{"formula": "Hf4S8Y", "sg": "#166", "xc": "r2SCAN", "minimum Hf–S interatomic distance [Å]": 2.54, "minimum Y–S interatomic distance [Å]": 2.70}
{"formula": "GdFeSi", "sg": "P4/nmm", "xc": "r2SCAN", "minimum Fe–Si interatomic distance [Å]": 2.43, "minimum Gd–Si interatomic distance [Å]": 2.94}
{"formula": "Fe3GeHf2", "sg": "#194", "xc": "r2SCAN", "nearest-neighbour Fe–Fe distance [Å]": 2.41, "minimum Fe–Ge interatomic distance [Å]": 2.53, "minimum Hf–Fe interatomic distance [Å]": 2.91}
{"formula": "CuIr5Ti4", "sg": "#123", "xc": "r2SCAN", "minimum Ti–Ir interatomic distance [Å]": 2.58, "minimum Ir–Cu interatomic distance [Å]": 2.64}